Calculated properties

O3 Tl1 V1 [Pbcm], element: O
functional: r2SCAN, with a core hole
mean O 1s binding energy with a core hole: 528.07 eV
range of the O 1s binding energies over the sites: 0.69 eV

ScO(OH)·H2O [P21], element: O
functional: r2SCAN, with a core hole
mean O 1s binding energy with a core hole: 529.14 eV
range of the O 1s binding energies over the sites: 2.81 eV

SmVO4 [I41/amd]
functional: r2SCAN, with a core hole
mean O 1s binding energy with a core hole: 527.77 eV
range of the O 1s binding energies over the sites: 0.00 eV

β-oxalic acid (C2H2O4)
functional: r2SCAN, with a core hole
mean O 1s binding energy with a core hole: 530.98 eV
range of the O 1s binding energies over the sites: 1.20 eV